perovskite-type Mn4C, +3.6% uniaxial strain along [001]
functional: r2SCAN
remark: doubtful
ΔE vs. the undeformed cell: 1.040 meV per atom
axial stress under uniaxial loading (tensile positive): 1.144 GPa

barium tantalum carbide (BaTa4C6) in P4/mmm, #123, +2% uniaxial strain along [110]
functional: CHGNet 0.3.0 (machine-learned potential)
ΔE vs. the undeformed cell: 3.265 meV per atom
axial stress under uniaxial loading (tensile positive): 3.595 GPa

indium gallium nitride (In4GaN5) in I4/m, #87, +1.6% uniaxial strain along [100], other dimensions held
functional: MACE-MPA-0 (machine-learned potential)
ΔE vs. the undeformed cell: 2.630 meV per atom
axial stress under uniaxial loading (tensile positive): 4.139 GPa

Hf2N2O in C2/m, #12, +2% biaxial strain in the (001) plane, other dimensions held
functional: PET-OMat-S+D3(BJ) (machine-learned potential)
ΔE vs. the undeformed cell: 14.34 meV per atom
mean in-plane stress σ_∥ (positive = tensile): 9.331 GPa

CrC in Fm-3m, -1% biaxial strain in the (001) plane
functional: MACE-MPA-0 (machine-learned potential)
ΔE vs. the undeformed cell: 3.102 meV per atom
mean in-plane stress σ_∥ (positive = tensile): -6.385 GPa

iron silicide (Fe5Si7) in I4mm, #107, -3% biaxial strain in the (001) plane
functional: r2SCAN
remark: doubtful
ΔE vs. the undeformed cell: 29.35 meV per atom
mean in-plane stress σ_∥ (positive = tensile): -12.07 GPa

In6N5As in P31m, #157, -0.8% uniaxial strain along [11-20]
functional: PET-OMAD-S (machine-learned potential)
ΔE vs. the undeformed cell: 0.456 meV per atom
axial stress under uniaxial loading (tensile positive): -1.037 GPa

Ge3Si3N8 in R3, +3% uniaxial strain along [0001]
functional: r2SCAN
ΔE vs. the undeformed cell: 12.80 meV per atom
axial stress under uniaxial loading (tensile positive): 13.13 GPa

Ti-Mn-Fe compound Ti4Mn3Fe in P4/mmm, #123, +3% biaxial strain in the (100) plane, other dimensions held
functional: PET-OMat-S (machine-learned potential)
ΔE vs. the undeformed cell: 25.61 meV per atom
mean in-plane stress σ_∥ (positive = tensile): 9.646 GPa

Pt8SeS7 in P1, -0.8% uniaxial strain along [010]
functional: CHGNet 0.3.0 (machine-learned potential)
ΔE vs. the undeformed cell: 0.166 meV per atom
axial stress under uniaxial loading (tensile positive): -0.348 GPa

zircon-type HfSiO4, +1% biaxial strain in the (001) plane, other dimensions held
functional: r2SCAN
ΔE vs. the undeformed cell: 3.036 meV per atom
mean in-plane stress σ_∥ (positive = tensile): 4.990 GPa

Co2Rh2Y4BC in I4/mmm, #139, -1% uniaxial strain along [001]
functional: HSE06
remark: doubtful
ΔE vs. the undeformed cell: 1.651 meV per atom
axial stress under uniaxial loading (tensile positive): -3.005 GPa

V-Mn-Al compound VMnAl2 in P4/mmm, #123, -1.5% biaxial strain in the (001) plane
functional: SevenNet-0 (machine-learned potential)
ΔE vs. the undeformed cell: 2.364 meV per atom
mean in-plane stress σ_∥ (positive = tensile): -1.918 GPa

Sn2GePb in I-42d, #122, +1.5% uniaxial strain along [001], other dimensions held
functional: SevenNet-0 (machine-learned potential)
ΔE vs. the undeformed cell: 0.959 meV per atom
axial stress under uniaxial loading (tensile positive): 0.569 GPa

Ga4PAsSb2 in Cm, +2.25% shear strain between [001] and [010]
functional: PET-OMat-S (machine-learned potential)
ΔE vs. the undeformed cell: 1.343 meV per atom
shearing stress: 0.750 GPa

Hf2CrMn in Fm-3m, -3% uniaxial strain along [111], other dimensions held
functional: MACE-MPA-0 (machine-learned potential)
ΔE vs. the undeformed cell: 9.154 meV per atom
axial stress under uniaxial loading (tensile positive): -6.214 GPa